DFT results

[PBEsol+U] cubic TiSiO4 in F-43m: electron band mass = 3.87 m0
[vdW-DF] monoclinic BiLaLi2S4 in C2/m: electron band mass = 0.50 m0
[DFT-PBEsol] orthorhombic HfO2 in Pca21, P = 5 GPa: electron band mass = 1.69 m0
[DFT-PBEsol] monoclinic ordered GaSe0.25S0.75 in Pm (remark: doubtful): electron band mass = 0.37 m0
[r2SCAN+D4] Al4TeSeS2 in P3m1: electron band mass = 0.48 m0
[DFT-PBEsol] orthorhombic ordered MnSe0.5Te0.5 in C222: electron band mass = 1.06 m0
[SCAN] cubic Sn4Pt3PdTi4 in P-43m, strained +6.75% in shear between [110] and [001]: electron band mass = 1.60 m0
[DFT-r2SCAN] monoclinic ordered Cd0.6Zn0.4S0.6Se0.4 in Cm, uniaxial strain ε = +2.25% along [001]: electron band mass = 0.14 m0
[DFT-PBEsol] Cd7ZnS8 in P3m1: electron band mass = 0.12 m0
[LAK] orthorhombic Cd2MgS3 in Pmn21: electron band mass = 0.24 m0
[DFT-PBE] rhombohedral Li8GeO6 in R-3, same cell size and shape as Li8SnO6: electron band mass = 0.57 m0
[WC] trigonal Al2Ga3InP6 in P3m1: electron band mass = 0.17 m0